Computed values

Within SCAN+rVV10, YGaN₂ in P3̄m1, trigonal is found to have a reciprocal of the direction-averaged inverse hole effective mass of 0.794 m_0.

Within GGA-PBEsol, In₅Au₃Co₃Pd in P3m1, trigonal is found to have a DOS within ~0.4 eV of EF of 0.792 states/eV per atom, a spin polarization around the Fermi energy of -41.83 % and a largest local spin magnetic moment μ_spin of 0.908 μ_B.

Within HSE, TaCrMg₂N₄ in P2/m, monoclinic (+1.5% uniaxial strain along [100], other dimensions held) is found to have a calculated VBM–CBM gap of 1.64 eV.

Within HSE, LaPb2TaO6 in I4/m is found to have a calculated Eg (direct) of 2.959 eV.

HgCs₂Te₂ in C2/m, monoclinic was studied in mTASK (remark: doubtful), where its electron effective mass m* equals 0.65 m_0.

Within mBEEF, C4H6N6S3 in C2/c (remark: doubtful) is found to have an electron effective mass m* of 5.75 m_0.

In₅Ag in Cmmm, orthorhombic (+0.8% biaxial strain in the (100) plane) was studied in PET-OMat-S (machine-learned potential) (remark: doubtful: it relaxed to a cell whose proportions differ from the given one's by over 8%), where its atomic volume equals 25.7 A^3/atom.

Within r²SCAN, Ga₆InSb₅As₂ in R3m, rhombohedral (+3% biaxial strain in the (0001) plane) is found to have an atomic volume of 29.3 A^3/atom.

Within GGA-PBEsol, Pd₄MoW in P4/mmm, tetragonal is found to have a DOS within ~0.2 eV of EF of 0.753 states/eV per atom.

HgK₄P₂ in R3̄m, rhombohedral (+1% biaxial strain in the (11-20) plane, other dimensions held) was studied in GGA-PBEsol, where its electron effective mass m* equals 0.29 m_0.

Within r2SCAN+D3(BJ), MoTiNb₂Se₈ in Pmm2, orthorhombic is found to have a DOS within ~0.4 eV of EF of 0.612 states/eV per atom.

C₁₀H₁₂N₂O₄ in P1̄, triclinic was studied in r2SCAN+D3(BJ), where its calculated VBM–CBM gap equals 4.44 eV.